Computed values

a-InGaZnO4 (6.9 OH/nm²), intact adsorbed SiMe3(NHSiMe3), adsorbate coverage of 0.86 per nm² by r²SCAN on r²SCAN+rVV10 geometries (remark: one small patch, and a learned potential made the glass; the surface is metastable, as it has a lower form) => ΔE_vac relative to the adsorbate-free surface -0.33 eV
CCHCCHC(ads) → CCHC(ads) + CHC(ads) on Ru(0001) by rev-vdW-DF2 => TS bond distance of the cleaving C–C bond 2.12 angstrom, ν_imag of the transition state (magnitude, slab frozen) 346 cm⁻¹, net QTAIM charge on the adsorbate in the transition state -1.42 e, ZPE correction to Ea,fwd -0.09 eV
gas-phase reaction [AlMe2(OtBu)]2 → 2 AlMe2(OtBu) by a collision-limit estimate on CCSD(T)//PBE0-D3(BJ) (remark: not checked against measurements) => upper limit of log10 k∞ (k∞ in s⁻¹) at 200 °C -6.8, upper limit of log10 k∞ (k∞ in s⁻¹) at 300 °C -1.9, upper limit of log10 k∞ (k∞ in s⁻¹) at 400 °C 1.5
α-quartz SiO2 in P3221, Al on Si's site next to interstitial H, charge +1, spin 1/2, about C1 symmetry, nucleus: O with 1 Si at 1.67 Å and 1 Al at 1.76 Å, with the most spin by DD-PBE0 on HSE06 geometries (remark: HSE06, which gave the structure, may spread the hole too far) => ¹⁷O A_iso -58.3 MHz, uniaxial hyperfine constant b of the oxygen-17 nucleus (A∥ = a + 2b) -120 MHz, electric quadrupole interaction constant eQV_zz/h of O-17 -13.1 MHz, Voronoi spin population of the atom 0.776 electrons
Al (aluminum) in Fm-3m, no. 225, freestanding 0.92-nm-thick (111)-oriented thin film, thickness of 4 atomic planes by RPBE on rescaled r²SCAN geometries (remark: this method missed its lab check on elements' work functions) => Φ 3.98 eV
Al/Rh-terminated RhAl(110) with adsorbed Rh(CH3)(PF3)2 by rev-vdW-DF2 => smallest bond length between Rh of the adsorbate and Al of the surface 2.49 angstrom, shortest rhodium-rhodium bond from adsorbate to surface 2.82 angstrom, Rh–C bond length in the adsorbate 2.20 angstrom, longest rhodium-phosphorus bond length in the adsorbate 2.20 angstrom, longest fluorine-phosphorus bond length in the adsorbate 1.59 angstrom
Ba-substituted polar orthorhombic ZrO2 with Ba on 3.12% of cation sites and 1.56% of the O sites vacant to compensate it, (111) film, -1% biaxial strain, Zr31BaO63 SQS cell, single domain, axis 1 = long axis, axis 3 ∥ P (fluorite reference) by r²SCAN (remark: not checked against measurements) => effective thin-film piezoelectric coefficient d33,f (substrate-clamped, along the surface normal) -3.81 pm/V
the reaction Mo(C6H6)2* → Mo(cyclo[CCHCHCHCHCH])(C6H6)* + H* on Si-terminated hexagonal MoSi2(10-11) by rev-vdW-DF2 => breaking C-H bond distance at the TS 1.47 angstrom, ν_imag of the transition state (magnitude, slab frozen) 854 cm⁻¹, net QTAIM charge on the adsorbate in the transition state -0.10 e, ZPE correction to Ea,fwd -0.18 eV